First-principles data

With r²SCAN+rVV10, we obtain for CF3 adsorbed on the α-quartz SiO2 (0001) surface (9.7 geminal silanols nm⁻²) (coverage 0.70 × 10¹⁴ cm⁻², molecular state) a net Bader charge of the adsorbate of -0.01 e, a ΔE_vac on adsorption of -0.09 eV and a size of the Hirshfeld-partitioned spin moment on the adsorbed species of 0.99 μ_B.

Calculations on Mo/N-terminated β-Mo2N(001) with adsorbed MoI2 with rev-vdW-DF2 (remark: the program warned about an electronic state) yield a net Bader charge of the adsorbate of -0.32 e, an adsorption-induced work function change at a coverage of one adsorbate per 1.08 nm² of 0.09 eV and a wavenumber of the stiffest harmonic adsorbate mode of 242 cm^-1.

Calculations on cyclo[BBB] adsorbed on Ru(10-15) with rev-vdW-DF2 yield a net Bader charge of the adsorbate of -0.27 e, an adsorption-induced work function change at a coverage of one adsorbate per 1.35 nm² of 0.16 eV and a wavenumber of the stiffest harmonic adsorbate mode of 895 cm^-1.

Calculations on adsorbed cyclo-C(C)CCHCHCH on the (111) surface of rhodium with rev-vdW-DF2 yield a net Bader charge of the adsorbate of -0.55 e, an adsorption-induced work function change at a coverage of one adsorbate per 1.01 nm² of -0.51 eV and a wavenumber of the stiffest harmonic adsorbate mode of 3133 cm^-1.

Calculations on CH3CC(O)CCHCHC adsorbed on Ir(111) with rev-vdW-DF2 yield a net Bader charge of the adsorbate of -0.80 e, an adsorption-induced work function change at a coverage of one adsorbate per 1.03 nm² of -0.21 eV and a wavenumber of the stiffest harmonic adsorbate mode of 3016 cm^-1.

Calculations on MoO2Cl on the (110) surface of molybdenum precovered with 16.9 silicon atoms per nm² (1.12 nm² of surface per periodic cell) with rev-vdW-DF2 yield a net Bader charge of the adsorbate of -1.48 e, a ΔΦ_ads of 0.18 eV and a wavenumber of the stiffest harmonic adsorbate mode of 654 cm^-1.

With r²SCAN+rVV10, we obtain for SiH3 on OH/H-terminated Si(100)-(2×1), one of each per dimer, with the OH groups all on one side of the dimer row (coverage 0.85 × 10¹⁴ cm⁻², molecular state) (remark: at best metastable, as a reacted form is lower in r2SCAN+rVV10; a bond of the surface opens) a net Bader charge of the adsorbate of -0.04 e, a ΔE_vac on adsorption of 0.04 eV and a size of the Hirshfeld-partitioned spin moment on the adsorbed species of 0.10 μ_B.

With r²SCAN+rVV10, we obtain for AlMe3 adsorbed on bare RuO2(110) (coverage 0.85 per nm², intact) (remark: the slab's magnetism is unchecked; the slab's magnetism is probably much exaggerated; at best metastable, as a reacted form is lower in r2SCAN+rVV10) a net Bader charge of the adsorbate of 0.63 e, a change in work function on adsorption (ΔΦ) of -0.37 eV and a size of the Hirshfeld-partitioned spin moment on the adsorbed species of 0.02 μ_B.

With rev-vdW-DF2, we obtain for COOH adsorbed on Ni/Si-terminated NiSi(010) (axes b < a < c) a net Bader charge of the adsorbate of -0.72 e, an adsorption-induced work function change at a coverage of one adsorbate per 1.16 nm² of -0.19 eV and a wavenumber of the stiffest harmonic adsorbate mode of 3597 cm^-1.